Task: estimate the PBEsol ΔSCF on r2SCAN+rVV10 geometries result for a C atom (in C5H7O2; bonded to O and 2 C; one of 2 alike) of reacted acetylacetone (enol) (split into C5H7O2 (on Si) and H (on Si)) on bare Si(111), with adatoms and rest atoms (2×2) (coverage 0.65 per nm²) (remark: not checked against measurements; the real surface's full reconstruction is left out; other products may be lower; less sure, as electrons probably drifted into a level that the hole pulls down).
Answer: ΔBE of C 1s with respect to C bonded to O and 2 C in isolated acetylacetone (C-O 1.25 Å, C-C 1.43 to 1.50 Å) -1.88 eV

Task: estimate the HSE06 ΔSCF result for an N atom (bonded to 3 Ga at 1.87 to 1.88 Å; 3.6 Å from the defect's centre; 0.8 Å into the GaN from the interface at the N face (000-1) of GaN) at a Si dangling bond (backed by three N) (charge 0; spin moment 1 μB; 1.0 Å into the amorphous Si3N4 from the interface at the N face (000-1) of GaN) in a stack of Si3N4 on polar GaN surfaces (remark: atoms' shifts narrowly missed their lab check; one small model of the interface; the mean of any spin-split line).
Answer: XPS binding-energy shift of N 1s from the same atom's defect-free value 0.00 eV

Task: estimate the r2SCAN meta-GGA result for S on C's site next to interstitial N in 4H-SiC (P63mc) (4H polytype, charge +1, C1 symmetry, local vibrational mode: the 2nd highest of 2 found about its light atoms) (remark: may lie within the host's longitudinal optical band).
Answer: fractional contribution of the defect's nitrogen atom to the kinetic energy of the mode 0.26, mode KE fraction on one C (1.43 Å from defect N) 0.25, mode KE fraction on one Si (1.64 Å from defect N) 0.12, fractional contribution to the mode kinetic energy from a C atom in the neighbourhood of the defect 0.11 and angle of the mode eigenvector to the crystallographic c axis at the defect's nitrogen atom 40 degrees

Task: estimate the HSE06 on r2SCAN geometries result for an In atom (bonded to 5 O and 1 H; to 6 O without the defect; 1.96 Å from the defect) at an O vacancy with one H 3.3 Å away (charge -1; as H on metal; the missing O was bonded to 3 In; the metals nearest to the vacant site are In at 1.4 Å, In at 1.9 Å, In at 2.3 Å, In at 3.1 Å and In at 3.8 Å) in In2O3 in the amorphous state (remark: such values missed their lab check, which had only other elements; a learned potential made the glass; metals trap two of the electrons, and in HSE06 such forms are almost never as stable as charge +1).
Answer: C_Q(¹¹⁵In) 310 MHz